We ran r²SCAN on one impact of a neutral 15 eV Ar atom on bare Ru(0001) (incident along the normal, aimed at a point 0.1 Å from the middle of the widest gap between the top atoms, on a line that passes 1.46 Å from Ru at the top and 1.58 Å from Ru at the top, slab at 0 K, at the moment of the greatest force on the projectile) (remark: not checked against measurements; one trajectory, not a mean) and found that its P.E. w.r.t. the resting slab and a non-interacting projectile is 10.75 eV.